{"compound": "FeSi31", "space_group": "I-43m", "method": "DFT-r2SCAN", "density [g/cm³]": 2.38, "cohesive energy [eV/atom]": 4.59}
{"compound": "KTlO2", "space_group": "#166", "method": "DFT-r2SCAN", "density [g/cm³]": 7.28, "energy above competing phases [meV/atom]": -131, "cohesive energy [eV/atom]": 3.34}
{"compound": "Zn16NS15", "space_group": "#217", "system": "nonmagnetic calculation", "method": "DFT-r2SCAN", "density [g/cm³]": 4.22, "cohesive energy [eV/atom]": 3.14, "states at Fermi level [per eV per atom]": 0.214}
{"compound": "Ca15PdS16", "space_group": "I4/mmm", "system": "no spin", "method": "DFT-r2SCAN", "density [g/cm³]": 2.78, "cohesive energy [eV/atom]": 4.86}
{"compound": "Zn16AsS15", "space_group": "#217", "method": "DFT-HSE06", "density [g/cm³]": 4.13}
{"compound": "Ti3SnB", "space_group": "#221", "method": "r2SCAN+rVV10", "density [g/cm³]": 5.73, "energy above competing phases [meV/atom]": 65, "cohesive energy [eV/atom]": 5.45, "states at Fermi level [per eV per atom]": 0.63}
{"compound": "RhCu26", "space_group": "Fm-3m", "method": "DFT-r2SCAN", "density [g/cm³]": 9.35, "energy above competing phases [meV/atom]": -2, "cohesive energy [eV/atom]": 3.95, "states at Fermi level [per eV per atom]": 0.23}
{"compound": "TiSi31", "space_group": "I-43m", "method": "DFT-r2SCAN", "density [g/cm³]": 2.33, "energy above competing phases [meV/atom]": 117, "cohesive energy [eV/atom]": 4.60}
{"compound": "LaRhSn2", "space_group": "#63", "method": "r2SCAN+rVV10", "density [g/cm³]": 8.09, "energy above competing phases [meV/atom]": 6, "cohesive energy [eV/atom]": 5.11, "states at Fermi level [per eV per atom]": 0.44}